DFT results

the aqueous cleavage of the Ge-Si bond of Ge(SiH3)(OH)2-SiH3 (a cluster model of SiGe) by HF (6 further explicit waters, etchant at 1 mol/L, associative path) was studied in B3LYP-D4/C-PCM (remark: this method missed its lab check; ωB97M-V's barriers for Ge and SiGe are far above those from measured etch rates), where its ΔG at 25 °C from the lower to the upper of the two points defining the ωB97M-V barrier equals 152.6 kJ/mol.
the Si-O bond-breaking step in wet etching of low-k SiCOH (modeled by the Si(CH₃)(OH)₂-OSi(OH)₃ cluster) by aqueous H₂PO₄⁻ (3 further explicit waters, etchant at 1 mol/L, associative path) was studied in B3LYP-D4/C-PCM (remark: this method missed its lab check), where its ΔG at 25 °C from the lower to the upper of the two points defining the ωB97M-V barrier equals 92.7 kJ/mol.
Within B3LYP-D4/C-PCM, the aqueous oxidation of the Si-H bond of Si(SiH3)3-H (a cluster model of silicon) by H2O2 (no further explicit waters, etchant at 1 mol/L, one-step oxidation) (remark: this method missed its lab check; a closed shell was kept, though an open one is lower; B3LYP-D4 and ωB97M-V disagree, so the saddle may be misplaced) is found to have a ΔG at 25 °C from the lower to the upper of the two points defining the ωB97M-V barrier of 126.8 kJ/mol.
Within B3LYP-D4/C-PCM, the aqueous cleavage of the Hf-O bond of Hf(OH)3-OHf(OH)3 (a cluster model of HfO2) by HF2⁻ (6 further explicit waters, etchant at 1 mol/L, a path on which the metal first binds the new group) (remark: this method missed its lab check; the metal has fewer neighbors than in many solids, so may react far more easily than its film; the metal may hold too few waters; ωB97M-V's barriers on metals are below measured ones; forms with a further bridge, which can be much lower, were left out) is found to have a ΔG at 25 °C from the lower to the upper of the two points defining the ωB97M-V barrier of 60.1 kJ/mol.
Within B3LYP-D4/C-PCM, the aqueous cleavage of the Ge-Si bond of GeH2(SiH3)-SiH3 (a cluster model of SiGe) by OH⁻ (4 further explicit waters, etchant at 1 mol/L, direct path with no adduct) (remark: this method missed its lab check; ωB97M-V's barriers for Ge and SiGe are far above those from measured etch rates) is found to have a ΔG at 25 °C from the lower to the upper of the two points defining the ωB97M-V barrier of 122.6 kJ/mol.
the Si-N cleavage reaction in silicon nitride wet etching by aqueous H₂PO₄⁻ (model cluster Si(NH₂)F₂-N(SiH₃)₂) (3 further explicit waters, etchant at 1 mol/L, associative path) was studied in B3LYP-D4/C-PCM (remark: this method missed its lab check; rough, as its top isn't a saddle; ωB97M-V's Si-N barriers are far below those from measured etch rates), where its ΔG at 25 °C from the lower to the upper of the two points defining the ωB97M-V barrier equals 27.8 kJ/mol.
aqueous In-O scission with HCl as the etching species (In(OH)₂(H₂O)-OIn(OH)₂(H₂O) cluster for In₂O₃) (3 further explicit waters, etchant at 1 mol/L, its parts already together, a path on which the metal first binds the new group) was studied in B3LYP-D4/C-PCM (remark: this method missed its lab check; the metal has fewer neighbors than in many solids, so may react far more easily than its film; the metal may hold too few waters; ωB97M-V's barriers on metals are below measured ones; forms with a further bridge, which can be much lower, were left out), where its ΔG at 25 °C from the lower to the upper of the two points defining the ωB97M-V barrier equals 27.9 kJ/mol.
the aqueous cleavage of the Si-O bond of Si(NH2)2(OH)-OSiH3 (a cluster model of silicon oxynitride) by water (helped by H3PO4) (3 further explicit waters, etchant at 1 mol/L, associative path) was studied in B3LYP-D4/C-PCM (remark: this method missed its lab check; probably overstates the barrier, as another protonated group would leave first), where its ΔG at 25 °C from the lower to the upper of the two points defining the ωB97M-V barrier equals 53.0 kJ/mol.
the aqueous oxidation of the Ge-Ge bond of GeH3-GeH3 (a cluster model of germanium) by peracetic acid with HF (3 further explicit waters, etchant at 1 mol/L, its parts already together, one-step oxidation) was studied in B3LYP-D4/C-PCM (remark: this method missed its lab check; B3LYP-D4 and ωB97M-V disagree, so the saddle may be misplaced; ωB97M-V's barriers for Ge and SiGe are far above those from measured etch rates), where its ΔG at 25 °C from the lower to the upper of the two points defining the ωB97M-V barrier equals 123.9 kJ/mol.
oxidation of the Ge-H bond of GeH(SiH₃)₂-H (SiGe cluster model) by H₂O₂(aq) with HCl(aq) (3 further explicit waters, etchant at 1 mol/L, its parts already together, one-step oxidation) was studied in B3LYP-D4/C-PCM (remark: this method missed its lab check; B3LYP-D4 and ωB97M-V disagree, so the saddle may be misplaced; ωB97M-V's barriers for Ge and SiGe are far above those from measured etch rates), where its ΔG at 25 °C from the lower to the upper of the two points defining the ωB97M-V barrier equals 98.1 kJ/mol.
the aqueous oxidation of the Si-Si bond of Si(SiH3)2F-SiH3 (a cluster model of silicon) by H2O2 with NH3 (3 further explicit waters, etchant at 1 mol/L, its parts already together, multistep oxidation) was studied in B3LYP-D4/C-PCM (remark: this method missed its lab check), where its ΔG at 25 °C from the lower to the upper of the two points defining the ωB97M-V barrier equals 34.4 kJ/mol.
Within B3LYP-D4/C-PCM, aqueous Si-O scission with HF as the etching species (Si(OH)F₂-OSiH₃ cluster for SiO₂) (1 further explicit water, etchant at 1 mol/L, associative path) (remark: this method missed its lab check) is found to have a ΔG at 25 °C from the lower to the upper of the two points defining the ωB97M-V barrier of 60.9 kJ/mol.